Calculations on neutral antisite Al on the Ag sublattice (site 1 of 2) in monoclinic AlAg in P2_1/m (32-atom host supercell) with DFT (PBEsol) yield a D(E) averaged from about 0.4 eV below to about 0.4 eV above EF of 0.241 states/eV per atom. Calculations on a neutral Ir vacancy defect (site 4 of 4) in tetragonal PtIr9W2 in P4/mmm (48-atom host supercell) with DFT (PBEsol) yield a D(E) averaged from about 0.4 eV below to about 0.4 eV above EF of 0.697 states/eV per atom. With HSE06 hybrid DFT, we obtain for Ni at the Rh position in A15 RhCr3 in Pm-3n (1 of 8 replaced) (remark: doubtful: the cells may differ in a second way, such as a distortion that only some of them made, so their differences needn't come from the stated change) a D(E) averaged from about 0.4 eV below to about 0.4 eV above EF of 0.723 states/eV per atom. With HSE06 hybrid DFT, we obtain for Ti2GaC in R-3m a D(E) averaged from about 0.4 eV below to about 0.4 eV above EF of 0.266 states/eV per atom. Calculations on trigonal PtHf6Se2 in P31m with GAM yield a D(E) averaged from about 0.4 eV below to about 0.4 eV above EF of 0.613 states/eV per atom. Calculations on a neutral Si vacancy (next to 6 Ni and 3 Pt) in Pt3Ni5GeSi3 in Pm (24-atom cell) with DFT (PBEsol) yield a D(E) averaged from about 0.4 eV below to about 0.4 eV above EF of 0.519 states/eV per atom. Calculations on cubic AlS in Fm-3m with DFT (PBEsol) yield a D(E) averaged from about 0.4 eV below to about 0.4 eV above EF of 0.390 states/eV per atom. With r2SCAN meta-GGA, we obtain for Sc at the Ti position in monoclinic Bi4Ti in C2/c (1 of 6 replaced) a D(E) averaged from about 0.4 eV below to about 0.4 eV above EF of 0.643 states/eV per atom. With r2SCAN meta-GGA, we obtain for orthorhombic WRuO5 in Amm2 a D(E) averaged from about 0.4 eV below to about 0.4 eV above EF of 0.236 states/eV per atom. With r2SCAN meta-GGA, we obtain for orthorhombic ordered BaAl2Si1.5Ge0.5 in C222 a D(E) averaged from about 0.4 eV below to about 0.4 eV above EF of 0.303 states/eV per atom. Calculations on cubic IrSc2 in Fd-3m with TPSS yield a D(E) averaged from about 0.4 eV below to about 0.4 eV above EF of 0.798 states/eV per atom. Calculations on Mo at the vanadium position in tetragonal RuVTa6 in I4/mmm (1 of 4 replaced) with r2SCAN meta-GGA yield a D(E) averaged from about 0.4 eV below to about 0.4 eV above EF of 0.864 states/eV per atom. With optPBE-vdW, we obtain for rhombohedral AuCu3Ir4Ba8 in R3m a D(E) averaged from about 0.4 eV below to about 0.4 eV above EF of 0.685 states/eV per atom. Calculations on Mg at the Ir position in A15 IrCr3 (25% Mg doping) with r2SCAN+SOC yield a D(E) averaged from about 0.4 eV below to about 0.4 eV above EF of 1.107 states/eV per atom. With HISS, we obtain for tetragonal GaAgAu2Ba in I-4m2 a D(E) averaged from about 0.4 eV below to about 0.4 eV above EF of 0.353 states/eV per atom. Calculations on neutral antisite As on the Ni sublattice in tetragonal Ni2CaSiAs in I4mm (25-atom host supercell) with HSE06 hybrid DFT yield a D(E) averaged from about 0.4 eV below to about 0.4 eV above EF of 0.335 states/eV per atom. Calculations on a neutral Au-on-Bi antisite in AuNiBi in F-43m (24-atom cell) with OFR2 yield a D(E) averaged from about 0.4 eV below to about 0.4 eV above EF of 0.614 states/eV per atom. Calculations on N at the O position in cubic ReO3 (4.17% N doping) with HSE06 hybrid DFT (remark: doubtful) yield a D(E) averaged from about 0.4 eV below to about 0.4 eV above EF of 0.199 states/eV per atom. Calculations on trigonal ordered In0.75Al0.25As0.25Sb0.75 in P3m1 with BEEF-vdW yield a D(E) averaged from about 0.4 eV below to about 0.4 eV above EF of 0.076 states/eV per atom. Calculations on Ru substituting for Co in CaCo2SiP in I4mm (1 in 10) with optPBE-vdW yield a D(E) averaged from about 0.4 eV below to about 0.4 eV above EF of 0.587 states/eV per atom. With DFT (PBEsol), we obtain for Ba2SrCa in P4mm a D(E) averaged from about 0.4 eV below to about 0.4 eV above EF of 1.374 states/eV per atom. Calculations on a neutral Sr vacancy (next to 4 Pd, 6 Sr and 3 Zn) in Sr4PdZn3 in Pmm2 (32-atom cell) with r2SCAN+SOC yield a D(E) averaged from about 0.4 eV below to about 0.4 eV above EF of 0.644 states/eV per atom. Calculations on Cu substituting for Co in Mn2FeCoN4 in I-4 (1 in 4) with HISS yield a D(E) averaged from about 0.4 eV below to about 0.4 eV above EF of 0.203 states/eV per atom. With r2SCAN+SOC, we obtain for Ti at the Ta position in orthorhombic FeTaSi in Pnma (1 of 8 replaced) a D(E) averaged from about 0.4 eV below to about 0.4 eV above EF of 0.630 states/eV per atom.